DFT results

crystal & space group & system & theory & remark & result \\
\hline
YGe3 & Cmcm, No. 63 & (001) face, d_slab = 9.7 Å & r²SCAN & doubtful & mean density of states in a window of roughly ±0.2 eV centred on EF 0.483 states/eV per atom \\
epsilon-Ag3Sn & Pmmn & (100) surface, 7.2 Å film & DFT-LDA & doubtful & mean density of states in a window of roughly ±0.2 eV centred on EF 0.298 states/eV per atom \\
Fe3Ni2 & - & (110) surface slab, film thickness ~8 Å, {321}-oriented with respect to the parent cubic axes, Mn in place of the outermost Fe & GGA-PBE & - & mean density of states in a window of roughly ±0.2 eV centred on EF 1.060 states/eV per atom; spin polarization P close to the Fermi level -55.34 %; largest single-site spin moment (m_max) 3.532 Bohr magnetons \\
hexagonal close-packed Ru & - & (0001) face, d_slab = 10.7 Å & LDA+SOC & - & mean density of states in a window of roughly ±0.2 eV centred on EF 1.208 states/eV per atom \\
Ga3SbS4 & I4/mmm & (100) surface, 13.5 Å film & GGA-PBEsol & - & mean density of states in a window of roughly ±0.2 eV centred on EF 0.370 states/eV per atom \\
rock-salt LuBi & - & - & vdW-DF-cx & - & mean density of states in a window of roughly ±0.2 eV centred on EF 0.149 states/eV per atom \\
D022 TaPd3 & - & - & GGA-PBE & - & mean density of states in a window of roughly ±0.2 eV centred on EF 0.376 states/eV per atom; Fermi-surface average of vF 5.154 10⁵ m/s \\
TiAlAs & Fdd2, No. 43 & (010) face, d_slab = 11.1 Å & revPBE & - & mean density of states in a window of roughly ±0.2 eV centred on EF 0.689 states/eV per atom \\
NiB & Cmcm, No. 63 & (001) face, d_slab = 7.4 Å & GGA-PBEsol & - & mean density of states in a window of roughly ±0.2 eV centred on EF 0.331 states/eV per atom \\
omega-phase Ti & - & (11-20) face, d_slab = 9.0 Å & GGA-PBEsol & - & mean density of states in a window of roughly ±0.2 eV centred on EF 1.523 states/eV per atom \\
CrB-type YGe & Cmcm, No. 63 & (001) face, d_slab = 11.9 Å & GGA-PBE & - & mean density of states in a window of roughly ±0.2 eV centred on EF 0.518 states/eV per atom \\
ScZrGa2Ge2 & Amm2 & (010) surface, 3.9 Å film & r²SCAN & doubtful & mean density of states in a window of roughly ±0.2 eV centred on EF 0.516 states/eV per atom \\